Simulation summary

| Compound | Symmetry | Theory | Result |
|---|---|---|---|
| V₃Cr₃B₄ | Amm2, #38 | DFT (r2SCAN) | nearest neighbours (B–B) 1.79 Å; nearest neighbours (Cr–B) 2.21 Å; nearest neighbours (V–B) 2.23 Å |
| VCoRuPt | Pmmm, #47 | DFT (r2SCAN) | nearest neighbours (Co–Pt) 2.63 Å; nearest neighbours (V–Ru) 2.63 Å |